| crystal | space group | case | method | remark | result |
|---|---|---|---|---|---|
| Mn4FePtNi4 | P4/m | (110) surface, 4.7 Å film | r²SCAN | - | total magnetic moment per atom 2.37 μ_B/atom |
| (100)-oriented tetragonal KNa<sub>2</sub>VO<sub>4</sub> surface | I-42m, No. 121 | slab thickness = 5.7 Å | r²SCAN | - | CBM depth below vacuum 1.95 eV |
| monoclinic Cs<sub>2</sub>CaCd<sub>2</sub>O<sub>4</sub> | C2/m, No. 12 | As-on-O substitution (6-fold site), 1 in every 12 substituted | PBEsol | - | total magnetic moment per cell 1 μ_B; largest local magnetic moment (spin contribution) 0.398 μ_B |
| (11-20)-oriented rhombohedral Ba<sub>2</sub>Rh<sub>2</sub>Zn surface | R-3m, No. 166 | slab thickness = 6.7 Å | MACE-MPA-0 (machine-learned potential) | - | surface energy 0.52 J/m2 |
| orthorhombic PtPd<sub>8</sub>Sn<sub>2</sub> | Immm, No. 71 | - | PBEsol | - | bulk modulus K 171 GPa |
| Mn2Fe10Pt2CoNi | Imm2 | - | BEEF-vdW | - | density of electronic states g(E) within roughly 0.4 eV on either side of the Fermi level 0.797 states/eV per atom; spin polarization around the Fermi energy -39.75 %; largest local magnetic moment (spin contribution) 3.318 μ_B |
| CmPd<sub>3</sub> | - | slab model of the (111) surface, roughly 7 Å in thickness, lead in place of the outermost curium | HISS | - | theoretical VBM–CBM gap 0.00 eV |
| cubic Ba<sub>2</sub>ScAsO<sub>6</sub> | Fm-3m, No. 225 | - | DD-r2SCANH | - | theoretical maximum bandgap in the neighbourhood of the Fermi energy 5.523 eV; theoretical occupied-unoccupied gap 5.523 eV |
| tetragonal HfPd<sub>6</sub>Al | P4/mmm, No. 123 | Ag-on-Pd substitution (next to 4 Hf and 8 Pd), 1 in every 24 substituted | PBEsol | - | substitutional energy 0.72 eV |
| trigonal ditantalum nitride | P-31m, No. 162 | B-on-N substitution (site 2 of 2), 1 in every 9 substituted | PBEsol | - | substitutional energy 1.54 eV |
| trigonal titanium disilicide | P3<sub>2</sub>12, No. 153 | Nb-on-Ti substitution, 1 in every 9 substituted | HSE06 | doubtful: it includes the strain energy of another functional's geometry | substitutional energy -0.29 eV |
| hexagonal Pt<sub>2</sub>Zn<sub>3</sub>Sn<sub>2</sub> | P6<sub>3</sub>/mmc, No. 194 | As-on-Sn substitution, 1 in every 12 substituted | optPBE-vdW | doubtful: it includes the strain energy of another functional's geometry | substitutional energy 0.48 eV |
| triclinic ordered TaW<sub>2.5</sub>Mo<sub>0.5</sub>N<sub>4</sub> | P1, No. 1 | neutral W-site vacancy (site 2 of 5), supercell of 32 atoms | HSE06 | - | density of electronic states g(E) within roughly 0.4 eV on either side of the Fermi level 0.297 states/eV per atom |
| BaMgSnAs2 | Cc | - | r²SCAN | - | density of electronic states g(E) within roughly 0.4 eV on either side of the Fermi level 0.104 states/eV per atom |
| Mg7In2 | P-31m | (10-11) surface, 8.1 Å film | WC | - | theoretical VBM–CBM gap 0.00 eV |
| Mo2CoNi | I4/mmm | (100) surface, 3.7 Å film | PBEsol+SOC | doubtful | density of electronic states g(E) within roughly 0.2 eV on either side of the Fermi level 1.101 states/eV per atom |